ordered FeSe1.5S0.5 [No. 6] / DFT-r2SCAN / m_e* (DOS): 2.6 mₑ / effective conduction band density of states (300 K): 1.1e+20 cm⁻³ / energy separation to the next conduction band: 0.02 eV / effective hole mass: 0.91 mₑ / density of states effective mass of holes: 1.4 mₑ / VB effective density of states at room temperature: 4.1e+19 cm⁻³
C18H20N4O6 [No. 2] / r2SCAN+rVV10 / m_e* (DOS): 8.3 mₑ / effective conduction band density of states (300 K): 5.9e+20 cm⁻³ / energy separation to the next conduction band: 1.16 eV / effective hole mass: 8.8 mₑ / density of states effective mass of holes: 9.6 mₑ / VB effective density of states at room temperature: 7.5e+20 cm⁻³
Th4Cm3O14 [No. 12] / DFT-r2SCAN / m_e* (DOS): 8.3 mₑ / effective conduction band density of states (300 K): 6e+20 cm⁻³ / splitting between the lowest CB and the next like-spin CB: 0.01 eV / effective hole mass: 2.3 mₑ / density of states effective mass of holes: 4.8 mₑ / VB effective density of states at room temperature: 2.6e+20 cm⁻³
Cd1 P2 Rb2 S6 [No. 14] / r2SCAN+rVV10 / m_e* (DOS): 1.4 mₑ / effective conduction band density of states (300 K): 4.1e+19 cm⁻³ / energy separation to the next conduction band: 0.02 eV / effective hole mass: 2.4 mₑ / density of states effective mass of holes: 4.0 mₑ / VB effective density of states at room temperature: 2e+20 cm⁻³
Fe1 O6 Sb1 Sn1 [No. 163] / r2SCAN+U / m_e* (DOS): 16 mₑ / effective conduction band density of states (300 K): 1.6e+21 cm⁻³ / splitting between the lowest CB and the next like-spin CB: 0.02 eV / effective hole mass: 2.9 mₑ / density of states effective mass of holes: 6.4 mₑ / VB effective density of states at room temperature: 4e+20 cm⁻³
Mn2 O5 Tb1 [No. 55] / r2SCAN+U / m_e* (DOS): 4.8 mₑ / effective conduction band density of states (300 K): 2.7e+20 cm⁻³ / splitting between the lowest CB and the next like-spin CB: 0.00 eV / effective hole mass: 6.4 mₑ / density of states effective mass of holes: 6.8 mₑ / VB effective density of states at room temperature: 4.4e+20 cm⁻³
Cs2MoO2S2 [P21/c] / r2SCAN+rVV10 / m_e* (DOS): 5.7 mₑ / effective conduction band density of states (300 K): 3.4e+20 cm⁻³ / energy separation to the next conduction band: 0.00 eV / effective hole mass: 5.3 mₑ / density of states effective mass of holes: 5.9 mₑ / VB effective density of states at room temperature: 3.6e+20 cm⁻³
Cs2 F6 Rb1 Sc1 [No. 87] / DFT-r2SCAN / m_e* (DOS): 0.48 mₑ / effective conduction band density of states (300 K): 8.3e+18 cm⁻³ / energy separation to the next conduction band: 0.21 eV / effective hole mass: 29 mₑ / density of states effective mass of holes: 28 mₑ / VB effective density of states at room temperature: 3.7e+21 cm⁻³
Zn2Sn3O8 [P63mc] / DFT-r2SCAN / m_e* (DOS): 0.25 mₑ / effective conduction band density of states (300 K): 3.1e+18 cm⁻³ / energy separation to the next conduction band: 2.00 eV / effective hole mass: 8.7 mₑ / density of states effective mass of holes: 21 mₑ / VB effective density of states at room temperature: 2.3e+21 cm⁻³
Cd1 Rb2 S4 Zn2 [No. 12] / r2SCAN+rVV10 / m_e* (DOS): 0.26 mₑ / effective conduction band density of states (300 K): 3.4e+18 cm⁻³ / energy separation to the next conduction band: 0.81 eV / effective hole mass: 1.0 mₑ / density of states effective mass of holes: 4.2 mₑ / VB effective density of states at room temperature: 2.2e+20 cm⁻³
Rb3Mg2MnCl9 [P-3m1] / r2SCAN+U+rVV10 / m_e* (DOS): 0.73 mₑ / effective conduction band density of states (300 K): 1.6e+19 cm⁻³ / splitting between the lowest CB and the next like-spin CB: 0.02 eV / effective hole mass: 2.3 mₑ / density of states effective mass of holes: 3.8 mₑ / VB effective density of states at room temperature: 1.9e+20 cm⁻³
B4 O9 Sn3 [No. 14] / DFT-r2SCAN / m_e* (DOS): 1.9 mₑ / effective conduction band density of states (300 K): 6.8e+19 cm⁻³ / energy separation to the next conduction band: 0.14 eV / effective hole mass: 1.4 mₑ / density of states effective mass of holes: 1.6 mₑ / VB effective density of states at room temperature: 5.2e+19 cm⁻³
O8 Ra1 V2 Zr1 [No. 164] / DFT-r2SCAN / m_e* (DOS): 2.2 mₑ / effective conduction band density of states (300 K): 8.4e+19 cm⁻³ / energy separation to the next conduction band: 0.00 eV / effective hole mass: 2.3 mₑ / density of states effective mass of holes: 4.0 mₑ / VB effective density of states at room temperature: 2e+20 cm⁻³
N3 W1 Y1 [No. 12] / DFT-r2SCAN / m_e* (DOS): 1.6 mₑ / effective conduction band density of states (300 K): 5e+19 cm⁻³ / energy separation to the next conduction band: 1.92 eV / effective hole mass: 1.7 mₑ / density of states effective mass of holes: 5.1 mₑ / VB effective density of states at room temperature: 2.9e+20 cm⁻³
Ge1 K2 Mg1 Te4 [No. 121] / r2SCAN+rVV10 / m_e* (DOS): 0.37 mₑ / effective conduction band density of states (300 K): 5.5e+18 cm⁻³ / energy separation to the next conduction band: 2.57 eV / effective hole mass: 0.72 mₑ / density of states effective mass of holes: 2.2 mₑ / VB effective density of states at room temperature: 8.2e+19 cm⁻³
C15H13ClN4O [P-1] / r2SCAN+rVV10 / m_e* (DOS): 13 mₑ / effective conduction band density of states (300 K): 1.2e+21 cm⁻³ / energy separation to the next conduction band: 0.12 eV / effective hole mass: 6.5 mₑ / density of states effective mass of holes: 8.7 mₑ / VB effective density of states at room temperature: 6.4e+20 cm⁻³